{"compound": "amorphous form of Ga2O3", "system": "O atom (bonded to 3 Ga; 3.79 Å from the defect) at interstitial H (charge +1; as a hydroxyl; nearest metals Ga at 2.4 Å, Ga at 2.5 Å, Ga at 2.8 Å, Ga at 3.0 Å and Ga at 3.1 Å)", "method": "LAK on r2SCAN geometries", "remark": "such values missed their lab check; a learned potential made the glass; includes a lasting rearrangement of the glass; the sign means little, as η is near 1", "¹⁷O quadrupole coupling constant (C_Q) [MHz]": -4.44}
{"compound": "amorphous In-Ga-Zn-O (In:Ga:Zn = 2:3:1)", "system": "O atom (bonded to 1 In, 2 Ga and 1 Zn; 3.80 Å from the defect) at interstitial H (charge -1; as a hydroxyl; nearest metals Zn at 2.3 Å, Zn at 2.4 Å, In at 2.6 Å, Ga at 2.6 Å and Ga at 2.7 Å)", "method": "r2SCAN", "remark": "such values missed their lab check; a learned potential made the glass; metals trap two of the electrons, and in HSE06 such forms are almost never as stable as charge +1; includes a lasting rearrangement of the glass", "¹⁷O quadrupole coupling constant (C_Q) [MHz]": -1.93, "quadrupolar asymmetry parameter ηQ": 0.76}
{"compound": "a-InGaO (In:Ga = 2:1)", "system": "O atom (bonded to 4 In; 3.01 Å from the defect) at interstitial H (charge -1; as a hydroxyl; nearest metals Ga at 2.4 Å, In at 2.5 Å, In at 2.7 Å, In at 2.7 Å and In at 2.8 Å)", "method": "r2SCAN", "remark": "such values missed their lab check; a learned potential made the glass; metals trap two of the electrons, and in HSE06 such forms are almost never as stable as charge +1", "¹⁷O quadrupole coupling constant (C_Q) [MHz]": -1.97, "quadrupolar asymmetry parameter ηQ": 0.60}
{"compound": "amorphous In-Ga-Zn-O (In:Ga:Zn = 3:2:1)", "system": "O atom (bonded to 2 In, 1 Ga and 1 Zn; 3.42 Å from the defect) at an O vacancy (charge 0; the missing O was bonded to 2 In, 1 Ga and 1 Zn; nearest metals In at 1.7 Å, Ga at 1.8 Å, Zn at 2.2 Å, In at 2.4 Å and In at 3.4 Å)", "method": "LAK on r2SCAN geometries", "remark": "such values missed their lab check; a learned potential made the glass", "¹⁷O quadrupole coupling constant (C_Q) [MHz]": 1.37}
{"compound": "amorphous In-Ga-Zn oxide (In:Ga:Zn = 1:4:1)", "system": "O atom (bonded to 1 In and 2 Ga; 3.21 Å from the defect) at an O vacancy (charge +2; the missing O was bonded to 2 Ga and 1 Zn; nearest metals Zn at 2.0 Å, Ga at 2.4 Å, Ga at 3.0 Å, Zn at 3.5 Å and In at 3.6 Å)", "method": "HSE06 on r2SCAN geometries", "remark": "such values missed their lab check; a learned potential made the glass", "¹⁷O quadrupole coupling constant (C_Q) [MHz]": 5.16}
{"compound": "amorphous In-Ga-Zn-O (In:Ga:Zn = 2:1:3)", "system": "O atom (bonded to 3 In and 1 Zn; 2.85 Å from the defect) at an O vacancy holding one H (charge -1; as H on metal; the missing O was bonded to 2 In and 2 Zn; nearest metals In at 1.4 Å, In at 2.3 Å, Zn at 2.4 Å, Zn at 3.1 Å and Zn at 3.1 Å)", "method": "LAK on r2SCAN geometries", "remark": "such values missed their lab check; a learned potential made the glass; it may ionize in a larger cell; metals trap two of the electrons, and in HSE06 such forms are almost never as stable as charge +1", "¹⁷O quadrupole coupling constant (C_Q) [MHz]": 2.27}
{"compound": "a-InGaO (In:Ga = 1:1)", "system": "O atom (bonded to 2 In and 1 Ga; 3.65 Å from the defect) at interstitial H (charge -1; as a hydroxyl; nearest metals Ga at 2.3 Å, In at 2.6 Å, In at 2.7 Å, Ga at 2.7 Å and Ga at 2.7 Å)", "method": "LAK on r2SCAN geometries", "remark": "such values missed their lab check; a learned potential made the glass; metals trap two of the electrons, and in HSE06 such forms are almost never as stable as charge +1; includes a lasting rearrangement of the glass", "¹⁷O quadrupole coupling constant (C_Q) [MHz]": 3.16}
{"compound": "a-InZnO (In:Zn = 5:1)", "system": "O atom (bonded to 3 In; 2.70 Å from the defect) at an O vacancy (charge +2; the missing O was bonded to 3 In; nearest metals In at 2.3 Å, In at 2.4 Å, In at 2.4 Å, In at 3.2 Å and In at 3.5 Å)", "method": "HSE06 on r2SCAN geometries", "remark": "such values missed their lab check; a learned potential made the glass", "¹⁷O quadrupole coupling constant (C_Q) [MHz]": -3.03}
{"compound": "amorphous Ga-Zn oxide (Ga:Zn = 2:1)", "system": "O atom (bonded to 2 Ga and 1 Zn; 3.27 Å from the defect) at an O vacancy holding one H (charge -1; as H on metal; the missing O was bonded to 2 Ga and 1 Zn; nearest metals Zn at 1.8 Å, Ga at 1.8 Å, Ga at 2.4 Å, Ga at 3.0 Å and Ga at 3.2 Å)", "method": "LAK on r2SCAN geometries", "remark": "such values missed their lab check; a learned potential made the glass; it may ionize in a larger cell; metals trap two of the electrons", "¹⁷O quadrupole coupling constant (C_Q) [MHz]": 3.94}
{"compound": "a-GaZnO (Ga:Zn = 5:1)", "system": "O atom (bonded to 2 Ga and 1 Zn; 3.30 Å from the defect) at an O vacancy (charge +2; the missing O was bonded to 3 Ga; nearest metals Ga at 2.0 Å, Ga at 2.2 Å, Ga at 2.2 Å, Ga at 3.1 Å and Ga at 3.6 Å)", "method": "LAK on r2SCAN geometries", "remark": "such values missed their lab check; a learned potential made the glass", "¹⁷O quadrupole coupling constant (C_Q) [MHz]": 5.52}
{"compound": "amorphous InGaZnO4 (cooled at 3 K/ps)", "system": "O atom (bonded to 1 In, 1 Ga and 1 Zn at 1.82 to 2.15 Å), defect-free, quenched sample 6", "method": "r2SCAN", "remark": "such values missed their lab check; a learned potential made the glass", "¹⁷O quadrupole coupling constant (C_Q) [MHz]": 3.41, "quadrupolar asymmetry parameter ηQ": 0.41}
{"compound": "amorphous form of In2O3", "system": "O atom (neighbours In at 2.20 Å (which has 4 O), In at 2.23 Å (6 O), In at 2.32 Å (5 O), In at 2.42 Å (5 O); 2.43 Å from the defect) at an O vacancy holding one H (charge +1; as H on metal; the missing O was bonded to 3 In; nearest metals In at 2.1 Å, In at 2.2 Å, In at 2.3 Å, In at 3.1 Å and In at 3.2 Å)", "method": "LAK on r2SCAN geometries", "remark": "such values missed their lab check; a learned potential made the glass; the sign means little, as η is near 1", "¹⁷O quadrupole coupling constant (C_Q) [MHz]": 2.18, "quadrupolar asymmetry parameter ηQ": 0.85}
{"compound": "amorphous Ga-Zn oxide (Ga:Zn = 1:1)", "system": "O atom (bonded to 2 Ga and 2 Zn; to 2 Ga and 1 Zn without the defect; 3.00 Å from the defect) at an O vacancy (charge +2; the missing O was bonded to 2 Ga and 1 Zn; nearest metals Ga at 2.0 Å, Ga at 2.1 Å, Zn at 2.1 Å, Ga at 2.2 Å and Ga at 3.2 Å)", "method": "r2SCAN", "remark": "such values missed their lab check; a learned potential made the glass; includes a lasting rearrangement of the glass", "¹⁷O quadrupole coupling constant (C_Q) [MHz]": 3.44, "quadrupolar asymmetry parameter ηQ": 0.38}
{"compound": "a-InZnO (In:Zn = 1:5)", "system": "O atom (bonded to 3 In and 1 Zn; to 2 In and 2 Zn without the defect; 3.80 Å from the defect) at interstitial H (charge -1; as a hydroxyl; nearest metals Zn at 2.3 Å, Zn at 2.3 Å, Zn at 2.6 Å, In at 2.6 Å and In at 2.6 Å)", "method": "r2SCAN", "remark": "such values missed their lab check; a learned potential made the glass; metals trap two of the electrons, and in HSE06 such forms are almost never as stable as charge +1", "¹⁷O quadrupole coupling constant (C_Q) [MHz]": 1.80, "quadrupolar asymmetry parameter ηQ": 0.85}
{"compound": "a-InGaO (In:Ga = 1:2)", "system": "O atom (bonded to 2 In and 1 Ga; 3.03 Å from the defect) at an O vacancy (charge 0; the missing O was bonded to 2 In and 1 Ga; nearest metals In at 1.6 Å, Ga at 1.8 Å, In at 2.7 Å, Ga at 3.0 Å and Ga at 3.3 Å)", "method": "HSE06 on r2SCAN geometries", "remark": "such values missed their lab check; a learned potential made the glass", "¹⁷O quadrupole coupling constant (C_Q) [MHz]": 5.96}
{"compound": "amorphous In-Ga-Zn oxide (In:Ga:Zn = 1:3:2)", "system": "O atom (bonded to 1 In, 1 Ga and 2 Zn; 3.81 Å from the defect) at an O vacancy holding two H (charge +2; as one H on metal and a hydroxyl; the missing O was bonded to 2 Ga and 2 Zn; nearest metals Zn at 1.5 Å, Ga at 1.9 Å, Zn at 2.2 Å, Ga at 2.3 Å and Ga at 3.3 Å)", "method": "r2SCAN", "remark": "such values missed their lab check; a learned potential made the glass", "¹⁷O quadrupole coupling constant (C_Q) [MHz]": 2.74, "quadrupolar asymmetry parameter ηQ": 0.73}
{"compound": "a-InGaO (In:Ga = 3:1)", "system": "O atom (bonded to 2 In and 1 Ga at 1.82 to 2.15 Å), quenched structure 6, no defects", "method": "HSE06 on r2SCAN geometries", "remark": "such values missed their lab check; a learned potential made the glass", "¹⁷O quadrupole coupling constant (C_Q) [MHz]": 5.70}
{"compound": "a-InZnO (In:Zn = 1:1)", "system": "O atom (bonded to 3 In and 1 Zn; 3.68 Å from the defect) at interstitial H (charge -1; as a hydroxyl; nearest metals Zn at 2.4 Å, Zn at 2.5 Å, Zn at 2.8 Å, Zn at 2.8 Å and Zn at 2.8 Å)", "method": "HSE06 on r2SCAN geometries", "remark": "such values missed their lab check; a learned potential made the glass; it may ionize in a larger cell; metals trap two of the electrons, and in HSE06 such forms are almost never as stable as charge +1", "¹⁷O quadrupole coupling constant (C_Q) [MHz]": -2.41}
{"compound": "a-GaZnO (Ga:Zn = 1:5)", "system": "O atom (bonded to 1 Ga and 3 Zn; 3.83 Å from the defect) at interstitial H (charge -1; as a hydroxyl; nearest metals Ga at 2.4 Å, Zn at 2.4 Å, Zn at 2.8 Å, Zn at 3.0 Å and Zn at 3.1 Å)", "method": "LAK on r2SCAN geometries", "remark": "such values missed their lab check; a learned potential made the glass; metals trap two of the electrons, and in HSE06 such forms are almost never as stable as charge +1; includes a lasting rearrangement of the glass; the sign means little, as η is near 1", "¹⁷O quadrupole coupling constant (C_Q) [MHz]": 3.26}
{"compound": "a-InZnO (In:Zn = 2:1)", "system": "O atom (bonded to 4 In; 2.16 Å from the defect) at interstitial H (charge -1; as a hydroxyl; nearest metals Zn at 2.3 Å, In at 2.5 Å, In at 2.7 Å, In at 2.8 Å and In at 2.9 Å)", "method": "HSE06 on r2SCAN geometries", "remark": "such values missed their lab check; a learned potential made the glass; it may ionize in a larger cell; metals trap two of the electrons, and in HSE06 such forms are almost never as stable as charge +1", "¹⁷O quadrupole coupling constant (C_Q) [MHz]": 4.33}
{"compound": "a-InZnO (In:Zn = 1:2)", "system": "O atom (bonded to 1 In and 3 Zn at 1.93 to 2.20 Å), quenched structure 7, no defects", "method": "HSE06 on r2SCAN geometries", "remark": "such values missed their lab check; a learned potential made the glass", "¹⁷O quadrupole coupling constant (C_Q) [MHz]": 1.20}
{"compound": "a-InZnO (In:Zn = 1:3)", "system": "O atom (bonded to 1 In and 3 Zn; 3.24 Å from the defect) at an O vacancy (charge 0; the missing O was bonded to 4 Zn; nearest metals Zn at 1.6 Å, Zn at 1.8 Å, Zn at 1.9 Å, Zn at 2.1 Å and Zn at 3.5 Å)", "method": "LAK on r2SCAN geometries", "remark": "such values missed their lab check; a learned potential made the glass", "¹⁷O quadrupole coupling constant (C_Q) [MHz]": 2.49}
{"compound": "amorphous In-Ga-Zn-O (In:Ga:Zn = 3:1:1)", "system": "O atom (bonded to 2 In, 1 Ga and 1 Zn; to 2 In and 1 Ga without the defect; 3.87 Å from the defect) at interstitial H (charge +1; as a hydroxyl; nearest metals Zn at 2.3 Å, In at 2.6 Å, In at 2.6 Å, In at 2.6 Å and In at 3.0 Å)", "method": "r2SCAN", "remark": "such values missed their lab check; a learned potential made the glass; the structure isn't a minimum in HSE06; includes a lasting rearrangement of the glass", "¹⁷O quadrupole coupling constant (C_Q) [MHz]": -2.89, "quadrupolar asymmetry parameter ηQ": 0.57}
{"compound": "a-InGaO (In:Ga = 1:5)", "system": "O atom (neighbours Ga at 1.87 Å (which has 4 O), Ga at 1.97 Å (4 O), In at 2.27 Å (5 O), In at 2.47 Å (6 O); 1.48 Å from the defect) at an O vacancy (charge +2; the missing O was bonded to 3 Ga; nearest metals Ga at 1.6 Å, Ga at 2.0 Å, Ga at 2.1 Å, In at 2.9 Å and Ga at 3.6 Å)", "method": "r2SCAN", "remark": "such values missed their lab check; a learned potential made the glass", "¹⁷O quadrupole coupling constant (C_Q) [MHz]": 4.78, "quadrupolar asymmetry parameter ηQ": 0.58}